Simulation summary

dolomite-type MgSn(BO<sub>3</sub>)<sub>2</sub>, (0001) surface plane, top layer a half layer of Mg, then BO<sub>3</sub>, from the bulk band edges | r2SCAN meta-GGA | ionization energy: 6.02 eV
monocalcium aluminate-II, interstitial hydrogen | r²SCAN with HSE06 band edges | E(+/−) - E<sub>VBM</sub>: 4.34 eV | E<sub>CBM</sub> - E(+/−): 1.92 eV
SmCuSi [P63/mmc], (0001) surface, ending in half a plane of Sm over CuSi | r2SCAN meta-GGA | work function Φ: 1.93 eV
ScGa [Cmcm], (110) surface, ending in Sc over Ga | r2SCAN meta-GGA | surface energy: 1.71 J m⁻²
NaCaSiO<sub>3</sub>(OH) [P2<sub>1</sub>, no. 4], calcium antisite on the sodium site, growth conditions giving the lowest defect formation energy | r²SCAN with HSE06 band edges | formation energy with the Fermi level at midgap: 0.94 eV
Ba<sub>x</sub>Sr<sub>1−x</sub>Cu<sub>2</sub>O<sub>2</sub> (x = 0.5) [I4<sub>1</sub>/amd, no. 141], configurationally random alloy | r2SCAN meta-GGA | volume: 15.5 Å³ per atom
Sr6Mg7H26 [C2/m], (001) surface, ending in Sr over 2 H, from the bulk band edges | HSE06 hybrid DFT | CBM depth below vacuum: 1.16 eV
LiSr<sub>2</sub>ReN<sub>4</sub> [P2<sub>1</sub>/m, no. 11], (10-1) surface plane, top layer Li, then Sr | r2SCAN meta-GGA | azimuthally averaged tensile surface stress: 0.9 N/m
ThAuSi [P-6m2, no. 187], Ga at infinite dilution | r2SCAN meta-GGA (remark: it replaces Au) | solution energy E<sub>sol</sub> at solute saturation: -0.03 eV | solute-induced volume change: -3.7 Å³ per solute atom
CdSbS<sub>2</sub>Br [C2/m, no. 12], (101) surface plane, top layer S, then S and Br, from the bulk band edges | HSE06 hybrid DFT | ionization energy: 6.69 eV
PrAuSn [P6<sub>3</sub>/mmc, no. 194], (0001) surface plane, top layer a half layer of Pr, then AuSn | r2SCAN meta-GGA | perpendicular relaxation of the outermost praseodymium atoms away from the slab's central plane: -0.43 Å
Ba<sub>4</sub>NiPd [C2/c, no. 15] | r²SCAN+rVV10 | exfoliation energy: 36.5 meV/Å^2 | exfoliation energy: 174 meV/atom | single-layer electronic density of states at the Fermi energy: 0.61 per eV per atom | monolayer WF: 2.36 eV | monolayer thickness excluding van der Waals radii: 6.78 Å
AgCu<sub>2</sub>MnSe<sub>4</sub> [I-42m, no. 121], (001) surface plane, top layer a half layer of Cu, then 2 Se | r2SCAN meta-GGA | site-projected magnetic moment of the outermost Mn atoms: 3.25 μ_B
Co<sub>2</sub>Al<sub>5</sub> [P6<sub>3</sub>/mmc, no. 194], (10-10) surface plane, top layer 2 Al, then Al | r2SCAN meta-GGA | work function Φ: 4.03 eV
SrCuTe0.233S0.767F [P4/nmm], random alloy | r2SCAN meta-GGA | volume: 17.9 Å³ per atom
MoTaB [I4/mcm, no. 140], configurationally random alloy | r2SCAN meta-GGA (remark: The cell didn't keep the structure that is given, since the atoms of one kind of site moved 0.22 Å together, so its values are those of a distorted form) | heat of formation: -0.49 eV/atom
NbRh3 [Pm-3m], Nb and Rh on each other's sites, charge: 0 | r2SCAN meta-GGA | energy cost of swapping two nearby atoms: 2.89 eV
WSi2O6 [C2/c], (100) surface, ending in 2 O over Si, from the bulk band edges | HSE06 hybrid DFT | ionization energy: 5.26 eV
Y<sub>3</sub>Mg<sub>2</sub>Ir<sub>2</sub>PtZn [Amm2, no. 38], (010) surface plane, top layer Y, then Ir | r2SCAN meta-GGA | azimuthally averaged tensile surface stress: 0.4 N/m
AgZnNiF<sub>6</sub> [C2/c, no. 15], (011) surface plane, top layer F, then 2 F, from the bulk band edges | r²SCAN+U | CBM depth below vacuum: 7.10 eV
chalcopyrite zinc tin phosphide, interstitial phosphorus | r²SCAN with HSE06 band edges | ZPL energy for electron capture by the +1 charge state: 1.01 eV | Franck–Condon shift for electron capture at charge +1: 0.97 eV
MgZnSe2 [P-4m2], Se on Zn's site, in the growth that favours it most | r²SCAN+rVV10 with HSE06 band edges | formation energy with the Fermi level at midgap: 1.71 eV
Mn2As2O7 [C2/m], (110) surface, ending in 2 O over Mn, from the bulk band edges | r²SCAN+U | ionization energy: 6.33 eV
orthorhombic disilicon dinitride oxide, argon hopping between interstitial positions, charge state 0 | HSE06 hybrid DFT (remark: this method missed its lab check) | migration energy E<sub>m</sub> parallel to [0 0 1]: 0.78 eV
CuIn<sub>x</sub>Ga<sub>1−x</sub>Se<sub>2</sub> (x = 0.25) [I-42d, no. 122], configurationally random alloy | r2SCAN meta-GGA | average first-neighbour In–Se interatomic distance: 2.60 Å | average first-neighbour Ga–Se interatomic distance: 2.44 Å
θ-alumina, chlorine hopping between interstitial positions, charge state +1 | CCSD(T) embedded in RPA+ (remark: this method missed its lab check) | migration energy E<sub>m</sub> parallel to [0 1 0]: 0.25 eV
PdCrTeO6 [P42nm], (001) surface, ending in PdO2 over Te and, on the other side, ending in Cr over 2 O | r2SCAN meta-GGA | mean E<sub>surf</sub>: 1.51 J m⁻² | mean direction-averaged surface stress (tensile positive): 0.0 N/m
Ba<sub>2</sub>RhPt [R3m, no. 160] | r²SCAN+rVV10 | monolayer thickness excluding van der Waals radii: 4.02 Å | layer strain upon isolation from the bulk: 0.2 % | basal spacing of the crystal: 8.44 Å | nearest atom-pair distance across the interlayer gap: 5.10 Å
ordered Rb<sub>0.5</sub>Li<sub>0.5</sub>F [C2/c, no. 15], (110) surface plane, top layer Li, then F, from the bulk band edges | r2SCAN meta-GGA | ionization energy: 7.24 eV
BaMgH<sub>4</sub> [Cmcm, no. 63], (100) surface plane, top layer BaMgH<sub>4</sub>, then BaMgH<sub>4</sub> | r2SCAN meta-GGA | perpendicular relaxation of the outermost barium atoms away from the slab's central plane: -0.13 Å | perpendicular relaxation of the outermost magnesium atoms away from the slab's central plane: -0.16 Å
GdRhSi [Pnma], (101) surface, ending in Gd2Si over Rh | r2SCAN meta-GGA | work function Φ: 2.73 eV
Ta<sub>2</sub>Co [I4/mcm, no. 140], (101) surface plane, top layer Ta, then Co | r2SCAN meta-GGA | perpendicular relaxation of the outermost tantalum atoms away from the slab's central plane: -0.16 Å